Task: estimate the r2SCAN+rVV10 result for orthorhombic Rb$_2$KAgO$_2$ in Pnnm, #58.
Answer: a-axis electron effective mass 0.71 m₀, electron mass parallel to the b-axis 0.73 m₀ and effective electron mass in the c direction 0.84 m₀

Task: estimate the r2SCAN+rVV10 result for monoclinic OsSe$_2$Br$_{12}$ in C2/m, #12.
Answer: a-axis electron effective mass 5.0 m₀ and electron mass parallel to the b-axis 9.2 m₀